| compound | system | functional | remark | Ir 4f7/2 binding energy (referenced to the Fermi level, calibrated to one measured line) [eV] | Ir 4f7/2 CLS relative to the substrate component [eV] | initial-state term of ΔEB(Ir 4f7/2) relative to the substrate line [eV] | final-state contribution to the Ir 4f7/2 core-level shift relative to the substrate peak [eV] |
|---|---|---|---|---|---|---|---|
| bare Ir(111) | surface Ir atom (bonded to 9 Ir, and to Mo of the adsorbate; 0.1 Å above the adsorbate-free surface's top heavy atom) beside the adsorbed product of the step MoO2Cl2 → MoOCl2* + O*, coverage 0.98 per nm² | r2SCAN ΔSCF on r2SCAN+rVV10 geometries | its lab check passed, but had no case like this; the product may have lower forms | 60.81 | 0.00 | -0.16 | 0.16 |